HSE06 (partly with r²SCAN force constants) + T-matrix and Boltzmann transport predicts that barium incorporated on the carbon sublattice in 3C-SiC (F-43m, no. 216) (charge +4, no free-carrier scattering, 1e20 defects/cm³) (remark: the same calculation in r2SCAN missed its lab check on dopants that give free carriers; the defect's scattering is probably a little low; from a small supercell, whose images affect the defect strongly) has an avg. phonon-defect scattering rate (ΔIFC only, f = 2 THz) of 0.53 ns⁻¹, an avg. phonon-defect scattering rate (ΔIFC only, f = 3 THz) of 4.1 ns⁻¹, an avg. phonon-defect scattering rate (ΔIFC only, f = 4 THz) of 47 ns⁻¹, an avg. phonon-defect scattering rate (ΔIFC only, f = 6 THz) of 83 ns⁻¹, an avg. phonon-defect scattering rate (ΔIFC only, f = 8 THz) of 180 ns⁻¹ and an avg. phonon-defect scattering rate (ΔIFC only, f = 12 THz) of 200 ns⁻¹. HSE06 (partly with r²SCAN force constants) + T-matrix and Boltzmann transport gives an interstitial arsenic atom in c-BN (charge +3, no free-carrier scattering, 1e20 defects/cm³) (remark: the same calculation in r2SCAN missed its lab check on dopants that give free carriers; the defect's scattering is probably a little low) an avg. phonon-defect scattering rate (ΔIFC only, f = 3 THz) of 1.1 ns⁻¹, an avg. phonon-defect scattering rate (ΔIFC only, f = 4 THz) of 3.8 ns⁻¹, an avg. phonon-defect scattering rate (ΔIFC only, f = 6 THz) of 28 ns⁻¹, an avg. phonon-defect scattering rate (ΔIFC only, f = 8 THz) of 200 ns⁻¹, an avg. phonon-defect scattering rate (ΔIFC only, f = 12 THz) of 270 ns⁻¹ and an avg. phonon-defect scattering rate (ΔIFC only, f = 16 THz) of 160 ns⁻¹. PBEsol (partly with r²SCAN force constants) + T-matrix and Boltzmann transport gives As on Al's site in α-Al2O3 (R-3c) (charge +2, no free-carrier scattering, 1e20 defects/cm³) (remark: the same calculation in r2SCAN missed its lab check on dopants that give free carriers; the defect's scattering is probably a little low) an avg. phonon-defect scattering rate (ΔIFC only, f = 2 THz) of 0.11 ns⁻¹, an avg. phonon-defect scattering rate (ΔIFC only, f = 3 THz) of 0.59 ns⁻¹, an avg. phonon-defect scattering rate (ΔIFC only, f = 4 THz) of 2.1 ns⁻¹, an avg. phonon-defect scattering rate (ΔIFC only, f = 6 THz) of 22 ns⁻¹, an avg. phonon-defect scattering rate (ΔIFC only, f = 8 THz) of 65 ns⁻¹ and an avg. phonon-defect scattering rate (ΔIFC only, f = 12 THz) of 120 ns⁻¹. PBEsol (partly with r²SCAN force constants) + T-matrix and Boltzmann transport predicts that Zr on Ga's site in α-Ga2O3 (R-3c) (charge +1, no free-carrier scattering, 1e20 defects/cm³) (remark: the same calculation in r2SCAN missed its lab check on dopants that give free carriers; the defect's scattering is probably a little low) has an avg. phonon-defect scattering rate (ΔIFC only, f = 1.5 THz) of 0.51 ns⁻¹, an avg. phonon-defect scattering rate (ΔIFC only, f = 2 THz) of 1.9 ns⁻¹, an avg. phonon-defect scattering rate (ΔIFC only, f = 3 THz) of 25 ns⁻¹, an avg. phonon-defect scattering rate (ΔIFC only, f = 4 THz) of 60 ns⁻¹, an avg. phonon-defect scattering rate (ΔIFC only, f = 6 THz) of 29 ns⁻¹ and an avg. phonon-defect scattering rate (ΔIFC only, f = 8 THz) of 92 ns⁻¹. HSE06 (partly with r²SCAN force constants) + T-matrix and Boltzmann transport predicts that Sc on Si's site in beta-Si3N4 (P63/m) (charge -1, no free-carrier scattering, 1e20 defects/cm³) (remark: the same calculation in r2SCAN missed its lab check on dopants that give free carriers; the defect's scattering is probably a little low; this method makes the pure crystal's conductivity far too high) has an avg. phonon-defect scattering rate (ΔIFC only, f = 2 THz) of 1.3 ns⁻¹, an avg. phonon-defect scattering rate (ΔIFC only, f = 3 THz) of 18 ns⁻¹, an avg. phonon-defect scattering rate (ΔIFC only, f = 4 THz) of 37 ns⁻¹, an avg. phonon-defect scattering rate (ΔIFC only, f = 6 THz) of 200 ns⁻¹, an avg. phonon-defect scattering rate (ΔIFC only, f = 8 THz) of 170 ns⁻¹ and an avg. phonon-defect scattering rate (ΔIFC only, f = 12 THz) of 110 ns⁻¹. PBEsol (partly with r²SCAN force constants) + T-matrix and Boltzmann transport predicts that magnesium at a substitutional site in diamond (C) (charge -2, no free-carrier scattering, 1e20 defects/cm³) (remark: the same calculation in r2SCAN missed its lab check on dopants that give free carriers; from a small supercell, whose images affect the defect strongly) has an avg. phonon-defect scattering rate (ΔIFC only, f = 4 THz) of 0.50 ns⁻¹, an avg. phonon-defect scattering rate (ΔIFC only, f = 6 THz) of 2.9 ns⁻¹, an avg. phonon-defect scattering rate (ΔIFC only, f = 8 THz) of 13 ns⁻¹, an avg. phonon-defect scattering rate (ΔIFC only, f = 12 THz) of 320 ns⁻¹, an avg. phonon-defect scattering rate (ΔIFC only, f = 16 THz) of 180 ns⁻¹ and an avg. phonon-defect scattering rate (ΔIFC only, f = 24 THz) of 100 ns⁻¹. PBEsol (partly with r²SCAN force constants) + T-matrix and Boltzmann transport gives Sb on Mg's site in MgO (Fm-3m) (charge +3, no free-carrier scattering, 1e20 defects/cm³) (remark: the same calculation in r2SCAN missed its lab check on dopants that give free carriers; the defect's scattering is probably a little low) an avg. phonon-defect scattering rate (ΔIFC only, f = 2 THz) of 0.72 ns⁻¹, an avg. phonon-defect scattering rate (ΔIFC only, f = 3 THz) of 3.0 ns⁻¹, an avg. phonon-defect scattering rate (ΔIFC only, f = 4 THz) of 6.9 ns⁻¹, an avg. phonon-defect scattering rate (ΔIFC only, f = 6 THz) of 61 ns⁻¹, an avg. phonon-defect scattering rate (ΔIFC only, f = 8 THz) of 140 ns⁻¹ and an avg. phonon-defect scattering rate (ΔIFC only, f = 12 THz) of 240 ns⁻¹. HSE06 (partly with r²SCAN force constants) + T-matrix and Boltzmann transport gives cobalt at a substitutional site in Si (charge +1, no free-carrier scattering, 1e20 defects/cm³) (remark: the same calculation in r2SCAN missed its lab check on dopants that give free carriers; from a small supercell, whose images affect the defect strongly) an avg. phonon-defect scattering rate (ΔIFC only, f = 1 THz) of 0.079 ns⁻¹, an avg. phonon-defect scattering rate (ΔIFC only, f = 1.5 THz) of 0.39 ns⁻¹, an avg. phonon-defect scattering rate (ΔIFC only, f = 2 THz) of 1.2 ns⁻¹, an avg. phonon-defect scattering rate (ΔIFC only, f = 3 THz) of 12 ns⁻¹, an avg. phonon-defect scattering rate (ΔIFC only, f = 4 THz) of 110 ns⁻¹ and an avg. phonon-defect scattering rate (ΔIFC only, f = 6 THz) of 94 ns⁻¹. HSE06 (partly with r²SCAN force constants) + T-matrix and Boltzmann transport predicts that Pb on Al's site in wurtzite AlN (P63mc) (charge -1, no free-carrier scattering, 1e20 defects/cm³) (remark: the same calculation in r2SCAN missed its lab check on dopants that give free carriers; the defect's scattering is probably a little low) has an avg. phonon-defect scattering rate (ΔIFC only, f = 2 THz) of 1.7 ns⁻¹, an avg. phonon-defect scattering rate (ΔIFC only, f = 3 THz) of 17 ns⁻¹, an avg. phonon-defect scattering rate (ΔIFC only, f = 4 THz) of 190 ns⁻¹, an avg. phonon-defect scattering rate (ΔIFC only, f = 6 THz) of 140 ns⁻¹, an avg. phonon-defect scattering rate (ΔIFC only, f = 8 THz) of 120 ns⁻¹ and an avg. phonon-defect scattering rate (ΔIFC only, f = 12 THz) of 89 ns⁻¹. r²SCAN + T-matrix and Boltzmann transport predicts that an interstitial nitrogen atom in GaAs (charge -1, no free-carrier scattering, 1e20 defects/cm³) (remark: this method missed its lab check on dopants that give free carriers; the defect's scattering is probably a little low; rough, as an atom is too loosely held to be harmonic) has an avg. phonon-defect scattering rate (ΔIFC only, f = 0.5 THz) of 0.34 ns⁻¹, an avg. phonon-defect scattering rate (ΔIFC only, f = 1 THz) of 17 ns⁻¹, an avg. phonon-defect scattering rate (ΔIFC only, f = 1.5 THz) of 140 ns⁻¹, an avg. phonon-defect scattering rate (ΔIFC only, f = 2 THz) of 70 ns⁻¹, an avg. phonon-defect scattering rate (ΔIFC only, f = 3 THz) of 51 ns⁻¹ and an avg. phonon-defect scattering rate (ΔIFC only, f = 4 THz) of 10 ns⁻¹. HSE06 (partly with r²SCAN force constants) + T-matrix and Boltzmann transport predicts that silver incorporated on the gallium sublattice in GaN (charge -2, no free-carrier scattering, 1e20 defects/cm³) (remark: the same calculation in r2SCAN missed its lab check on dopants that give free carriers; the defect's scattering is probably a little low) has an avg. phonon-defect scattering rate (ΔIFC only, f = 1 THz) of 0.12 ns⁻¹, an avg. phonon-defect scattering rate (ΔIFC only, f = 1.5 THz) of 0.67 ns⁻¹, an avg. phonon-defect scattering rate (ΔIFC only, f = 2 THz) of 3.3 ns⁻¹, an avg. phonon-defect scattering rate (ΔIFC only, f = 3 THz) of 150 ns⁻¹, an avg. phonon-defect scattering rate (ΔIFC only, f = 4 THz) of 61 ns⁻¹ and an avg. phonon-defect scattering rate (ΔIFC only, f = 6 THz) of 75 ns⁻¹. PBEsol (partly with r²SCAN force constants) + T-matrix and Boltzmann transport gives tantalum incorporated on the indium sublattice in InP (neutral, 2 unpaired electrons, 1e20 defects/cm³) (remark: the same calculation in r2SCAN missed its lab check; leaves out scattering by the defect's spin or reorientation; from a small supercell, whose images affect the defect strongly) an avg. phonon-defect scattering rate (ΔIFC only, f = 0.5 THz) of 0.023 ns⁻¹, an avg. phonon-defect scattering rate (ΔIFC only, f = 1 THz) of 0.71 ns⁻¹, an avg. phonon-defect scattering rate (ΔIFC only, f = 1.5 THz) of 14 ns⁻¹, an avg. phonon-defect scattering rate (ΔIFC only, f = 2 THz) of 41 ns⁻¹ and an avg. phonon-defect scattering rate (ΔIFC only, f = 3 THz) of 1.6 ns⁻¹. HSE06 (partly with r²SCAN force constants) + T-matrix and Boltzmann transport gives an interstitial nitrogen atom in zinc-blende Ge0.5Si0.5 (F-43m, no. 216) (ordered model, charge -1, no free-carrier scattering, 1e20 defects/cm³) (remark: the same calculation in r2SCAN missed its lab check on dopants that give free carriers; from a small supercell, whose images affect the defect strongly; the real, disordered material conducts heat much less well) an avg. phonon-defect scattering rate (ΔIFC only, f = 0.5 THz) of 0.025 ns⁻¹, an avg. phonon-defect scattering rate (ΔIFC only, f = 1 THz) of 0.46 ns⁻¹, an avg. phonon-defect scattering rate (ΔIFC only, f = 1.5 THz) of 3.5 ns⁻¹, an avg. phonon-defect scattering rate (ΔIFC only, f = 2 THz) of 27 ns⁻¹, an avg. phonon-defect scattering rate (ΔIFC only, f = 3 THz) of 70 ns⁻¹ and an avg. phonon-defect scattering rate (ΔIFC only, f = 4 THz) of 57 ns⁻¹.